α-cristobalite SiO2(101) surface with a single-silanol density of 4.9 nm⁻², reaction O-Ru(EtCp)* + H2O → O-Ru(OH)* + EtCpH (co-reactant's ligand exchange; following O-H* + Ru(EtCp)(dmpd) → O-Ru(EtCp)* + Hdmpd; the grafted Ru is bonded to one O and one OH of the surface; dmpd = 2,4-dimethylpentadienyl), 1.63 nm² surface cell by rev-vdW-DF2//r2SCAN+rVV10 (remark: r2SCAN+rVV10 missed its lab check on barriers; a lower path may exist; a spin crossing wasn't calculated) -> activation barrier relative to the adsorbed state 0.94 eV, energy of the transition state above the separated reactants 0.07 eV, reverse barrier height with respect to an intermediate 0.31 eV, ΔE‡_overall, largest rise from any state to a subsequent one, desorption step included 3.96 eV
otherwise clean Si(001)-2×1 under −1.5% in-plane strain, reaction SiH2* → SiH* + H* (decomposition of an adsorbed fragment; the group's H moves to a surface Si atom that is two bonds from its site) bridging the two atoms of one dimer (Si and Si), 2.29 nm² surface cell by HSE06-D3(BJ)//r2SCAN+rVV10 (remark: r2SCAN+rVV10 missed its lab check on barriers; the path was followed in a higher electronic state) -> activation energy 1.19 eV, barrier for the reverse reaction 1.03 eV